N dangling bond (backed by two Si) near the interface of nitrided SiO2 on Si0.75Ge0.25(110) strained to Si, 0.2 Å from interface 2 on the Si0.75Ge0.25 side; r²SCAN (remark: one site in one model; one charge is only metastable; the defect moves or rebonds away from this site; the same calculation in HSE06 failed its lab check on Si and SiC); transition level above valence band of Si0.75Ge0.25 (0/-1): 0.86 eV
Si vacancy near the interface of coherently strained Si0.75Ge0.25 on a Si(001) substrate, in the Si0.75Ge0.25, 0.7 Å away from interface 1, site bonded to 1 germanium and 3 silicon atoms; r²SCAN (remark: one site in one model; the same calculation in HSE06 missed its lab check); transition level above valence band of Si0.75Ge0.25 (0/-1): 0.26 eV; transition level above valence band of Si0.75Ge0.25 (-1/-2): 0.46 eV
Si vacancy near the interface of HfO2/SiO2 on Si0.75Ge0.25(001) strained to Si, 1.7 Å into the Si0.75Ge0.25 from interface 1, the upper (001) face of Si0.75Ge0.25 against SiO2, at a site bonded to 1 Ge + 3 Si; HSE (remark: one site in one model; a metastable level; a nearby site is lower; a lower state of another sort isn't counted; includes a wider rearrangement of the stack; not converged with the cell's size; this method missed its lab check); transition level above valence band of Si0.75Ge0.25 (-1/-2): 0.89 eV; transition level below conduction band of Si0.75Ge0.25 (-1/-2): 0.03 eV; transition level above valence band of amorphous SiO2 (-1/-2): 5.11 eV; transition level below conduction band of amorphous SiO2 (-1/-2): 2.36 eV; transition level above valence band of amorphous HfO2 (-1/-2): 4.35 eV; transition level below conduction band of amorphous HfO2 (-1/-2): 1.21 eV